Computed values

With r²SCAN ΔSCF on r²SCAN+rVV10 geometries, we obtain for a surface Ti atom (bonded to 8 Si, and to 2 C of the adsorbate; level with the adsorbate-free surface's top heavy atom) beside intact adsorbed thiophene on bare C54-TiSi2(001) (coverage 0.64 per nm²) (remark: its lab check passed, but had no case like this; the thin slab distorts; the surface is metastable, as it has a lower form; its calibration, in a metal, may not carry over) a core-level Ti 2p3/2 binding energy (from the Fermi level, calibrated to one measured line) of 453.80 eV.
Calculations on a surface Ti atom (bonded to 5 N, and to N of the adsorbate; 0.1 Å below the adsorbate-free surface's top heavy atom) beside intact adsorbed aniline on bare TiN(100) (coverage 0.86 per nm²) with RPBE ΔSCF on r²SCAN+rVV10 geometries (remark: its lab check passed, but had no case like this; its calibration, in a metal, may not carry over) yield a core-level Ti 2p3/2 binding energy (from the Fermi level, calibrated to one measured line) of 454.83 eV.
Calculations on a Ti atom (bonded to 1 H at 1.92 Å and 5 N at 2.01 to 2.14 Å; bonded to the added H; in the electrode's outer plane) at H on O's site (1.8 Å into the monoclinic HfO2(010) from the electrode's outer plane) in a stack of monoclinic HfO2(010) slab contacted on both sides by TiN(001) with LAK ΔSCF on r²SCAN geometries (remark: atoms' shifts narrowly missed their lab check; one small model of the interface; the stack has a lower, rebuilt form) yield a core-level Ti 2p3/2 binding energy (from the Fermi level, calibrated to one measured line) of 454.75 eV and a core-level Ti 2p binding-energy shift (relative to the mean line inside the electrode without the defect) of -0.22 eV.
With r²SCAN ΔSCF on r²SCAN+rVV10 geometries, we obtain for a Ti atom (bonded to 4 O, and to O of the surface) of intact adsorbed Ti(OMe)4 on amorphous SiO2 with a surface OH density of 4.1 nm⁻² (at a coverage of 0.69/nm²) (remark: its lab check passed, but had no case like this; one small patch, and a learned potential made the glass; the surface is metastable, as it has a lower form; its calibration, in a metal, may not carry over; less sure for a transition metal in a compound) a core-level Ti 2p3/2 binding energy (from the vacuum level of the adsorbate-free surface, calibrated to one measured line) of 463.30 eV.
With PBEsol ΔSCF on r²SCAN+rVV10 geometries, we obtain for a Ti atom (in Cl3Ti; bonded to 3 Cl, and to 2 O of the surface) of the adsorbed product of the step O-H* + TiCl4 → O-TiCl3* + HCl on monoclinic HfO2(-111) hydroxylated to 2.3 bridged and 2.3 terminal OH groups/nm² (at a coverage of 0.76/nm²) (remark: its lab check passed, but had no case like this; its calibration, in a metal, may not carry over; the product may have lower forms; less sure, as electrons probably drifted into a level that the hole pulls down; less sure for a transition metal in a compound) a core-level Ti 2p3/2 binding energy (from the vacuum level of the adsorbate-free surface, calibrated to one measured line) of 462.26 eV.
With r²SCAN ΔSCF on r²SCAN+rVV10 geometries, we obtain for bare rutile TiO2(110) (remark: its calibration, in a metal, may not carry over) a core-level Ti 2p3/2 binding energy (interior line, about 4 Å deep, from the vacuum level, calibrated to one measured line) of 463.75 eV.
With RPBE ΔSCF on r²SCAN+rVV10 geometries, we obtain for a Ti atom (bonded to 4 N, and to Ru of the surface) of intact adsorbed Ti(NMe2)4 on bare Ru(0001) surface (at a coverage of 0.99/nm²) (remark: its lab check passed, but had no case like this; its calibration, in a metal, may not carry over; less sure for a transition metal in a compound) a core-level Ti 2p3/2 binding energy (from the Fermi level, calibrated to one measured line) of 454.93 eV.
With PBEsol ΔSCF on r²SCAN geometries, we obtain for a Ti atom (bonded to 6 N at 2.11 to 2.17 Å; 4.3 Å into the electrode from the electrode's outer plane) in a stack of metal-insulator-metal stack of monoclinic (010) ZrO2 with (001) TiN electrodes and an additional oxygen dose of 5.5 × 10¹⁴ atoms/cm² (remark: atoms' shifts narrowly missed their lab check; one small model of the interface) a core-level Ti 2p3/2 binding energy (from the Fermi level, calibrated to one measured line) of 455.49 eV, a core-level Ti 2p binding-energy shift (relative to the mean line inside the electrode) of 0.00 eV, an initial-state part of the Ti 2p shift (relative to the mean line inside the electrode) of 0.00 eV and a final-state (screening) part of the Ti 2p shift (relative to the mean line inside the electrode) of 0.00 eV.
Calculations on the mean line of the regular Ti atoms inside the electrode in a stack of monoclinic HfO2(001) between Ti3AlC(001) electrodes with PBEsol ΔSCF on r²SCAN geometries (remark: one small model of the interface) yield a core-level Ti 2p3/2 binding energy (from the Fermi level, calibrated to one measured line) of 454.59 eV.
With PBEsol ΔSCF on r²SCAN+rVV10 geometries, we obtain for a Ti atom (bonded to 4 Cl, and to 2 O of the surface) of intact adsorbed TiCl4 on amorphous Al2O3 with a surface OH density of 7.2 nm⁻² (at a coverage of 0.90/nm²) (remark: its lab check passed, but had no case like this; one small patch, and a learned potential made the glass; the surface is metastable, as it has a lower form; its calibration, in a metal, may not carry over; less sure, as electrons probably drifted into a level that the hole pulls down; less sure for a transition metal in a compound) a core-level Ti 2p3/2 binding energy (from the vacuum level of the adsorbate-free surface, calibrated to one measured line) of 462.72 eV.